| Formula | Symmetry | System | Method | Remark | Result |
|---|---|---|---|---|---|
| wurtzite ZnO | - | Zn vacancy neighboring N replacing O, Q = +1, S = 1, ~C1 | r2SCAN on HSE06 geometries | such values missed their lab check; not corrected for spin contamination | spin-spin contribution to the zero-field splitting D 33788 MHz; magnitude of the spin-spin contribution to the fine-structure parameter E 211 MHz |
| tetragonal (P42/nmc) phase of ZrO2 doped with Ba on 3.12% of cation sites, with 1.56% of the O sites vacant for charge compensation | - | film constrained in plane to the (111) net of the polar phase, biaxially strained by +1%, own lowest-energy orientation, alloy modeled by one Zr31BaO63 SQS | r2SCAN+rVV10 | the tetragonal cell is distorted, and is tetragonal only on average | ρ 6.015 g/cm3; effective polar-mode frequency 255 cm⁻¹ |
| NH3* + I* → NH2* + HI* on the Si-terminated (10-11) surface of hexagonal MoSi2 | - | - | optB88-vdW//rev-vdW-DF2 | the same calculation in rev-vdW-DF2 missed its lab check; the surface itself rearranges | E_a relative to separately adsorbed reactants 1.49 eV |
| Ge | Fd-3m | in shear on (110) along [1-10], other stresses relaxed | HSE06 on r2SCAN geometries | on a coarse k-mesh that may miss the band edges | band-gap energy at the highest point of the r2SCAN stress–strain curve 0.00 eV |
| Ni in place of one Si atom 0.4 Å below the Sc-terminated ScSi(010) surface | - | axes c < a < b | RPBE on rescaled rev-vdW-DF2 geometries | the same calculation in rev-vdW-DF2 missed its lab check on pure metals; reference state: run without spin, though it may be magnetic | E_seg (vs. equivalent site 5.4 Å deep, negative when this site is preferred) -0.16 eV |
| bare Ru(0001) slab | - | bis(ethylcyclopentadienyl)ruthenium adsorbed on a full inhibitor layer of butanal (bound by butanal → C4H7O* + ½ H2; 3.8 per nm²), less one molecule per cell,, A = 1.57 nm² per cell | r2SCAN+rVV10 | not checked against measurements; the inhibitors move aside, over an unknown barrier | molecular E_ads, negative for exothermic adsorption -0.95 eV |
| zinc-blende GeSi | F-43m | Hf on Ge's site, ordered model, neutral, Hf relaxed off the site, 1e20 defects/cm³ | r2SCAN + T-matrix and Boltzmann transport | this method missed its lab check; the real, disordered material conducts heat much less well | defect contribution to the mean phonon scattering rate at 0.5 THz 0.088 ns⁻¹; defect contribution to the mean phonon scattering rate at 1 THz 3.3 ns⁻¹; defect contribution to the mean phonon scattering rate at 1.5 THz 33 ns⁻¹; defect contribution to the mean phonon scattering rate at 2 THz 160 ns⁻¹; defect contribution to the mean phonon scattering rate at 3 THz 120 ns⁻¹; defect contribution to the mean phonon scattering rate at 4 THz 86 ns⁻¹ |
| dissociative electron ionisation of an isolated MgCl(OH) molecule giving neutral Mg(OH), Cl⁺ and 2 outgoing electrons | - | - | ωB97M-V//ωB97X-D3(BJ) | not checked against measurements | thermochemical onset at 0 K 17.86 eV |
| a-InGaZnO (In:Ga:Zn = 2:2:1) | - | In atom (neighbours O at 2.06, 2.07, 2.14, 2.15, 2.37 and 2.45 Å; nearest metal Ga at 2.97 Å), quenched, defect-free, sample ID 6 | LAK ΔSCF on r2SCAN geometries | not checked against measurements; a learned potential made the glass | In 3d chemical shift in binding energy, referenced to the average of all In sites in the defect-free film -0.07 eV |
| Sb in place of one Rh atom 4.3 Å below the Rh(111) surface | - | - | rev-vdW-DF2 | this method missed its lab check on pure metals | formation energy of substitutional Sb at the Rh site relative to SbH3(g) − 3/2 H2(g) and Rh(s) -1.69 eV |
| a-HfO2 slab with 6.7 surface OH per nm² | - | reaction O-H* + HfCp(NMe2)3 → O-Hf(C5H5)(NMe2)2* + HNMe2 (HfCp(NMe2)3 = (cyclopentadienyl)tris(dimethylamido)hafnium) at a full inhibitor layer of ethanethiol (bound by EtSH + OH* → C2H5S* + H2O; 3.3 per nm²), less one molecule per cell,, A = 1.19 nm² per cell | ωB97M-V//r2SCAN+rVV10 | not checked against measurements; a spectator ligand has slipped on or left its metal; one patch of a glass that a learned potential made | energy of the adsorbed products relative to the separated reactants -1.10 eV |
| a-Ta2O5 slab with 4.7 surface OH per nm² | - | reaction O-[C3H9Si]* + Ru(EtCp)2 → O-Ru(EtCp)* + [C3H9Si]EtCp (Ru(EtCp)2 = bis(ethylcyclopentadienyl)ruthenium) at a full inhibitor layer of (dimethylamino)trimethylsilane (bound by SiMe3(NMe2) + H* → SiC3H9* + C2H7N; 3.9 per nm²), less one molecule per cell,, A = 1.27 nm² per cell | r2SCAN+rVV10 | not checked against measurements; one patch of a glass that a learned potential made; the slab has a lower form | energy of the adsorbed products relative to the separated reactants 2.05 eV; E(separated products) − E(separated reactants) 2.94 eV |
| rutile-type TiO2 | - | (110) film clamped to the lattice of IrO2, space group Cmm2, the ideal rutile cell's axes a ≤ b | PBEsol | not checked against measurements; undoped rutile TiO2 comes out much too soft | site-averaged Ti polar displacement δ_a 0.000 Å; average b-axis polar displacement of titanium atoms 0.000 Å; mean Ti polar displacement along the c axis 0.230 Å |
| a-Ga2O3 | - | O atom (neighbours Ga at 1.77 Å (which has 4 O), Ga at 1.89 Å (5 O), Ga at 1.96 Å (3 O); 3.34 Å from the defect) at an O vacancy holding one H (charge -1; as H on metal; the missing O was bonded to 3 Ga; nearest metals Ga at 1.7 Å, Ga at 1.9 Å, Ga at 2.3 Å, Ga at 3.4 Å and Ga at 3.6 Å) | LAK on r2SCAN geometries | such values missed their lab check; a learned potential made the glass; metals trap two of the electrons, and in HSE06 such forms are almost never as stable as charge +1 | ¹⁷O quadrupole coupling constant (C_Q) 4.57 MHz; quadrupole asymmetry parameter η 0.44 |
| gas-phase ligand-exchange reaction TiF4 + Al(C2H5)3 → Ti(C2H5)F3 + Al(C2H5)2F | - | - | ωB97M-V//ωB97X-D3(BJ) | not checked against measurements | TS enthalpy at 298 K relative to separated reactants (singlet pathway, step 2 of 2) -57.3 kJ/mol |
| homonuclear pair of neutral cesium atoms in isolation | - | energies in the center-of-mass system, collision at zero impact parameter, lowest state found | scalar-relativistic r2SCAN | not checked against measurements | internuclear separation at closest approach for E = 1000 eV 0.756 Å; internuclear separation at closest approach for E = 3000 eV 0.540 Å |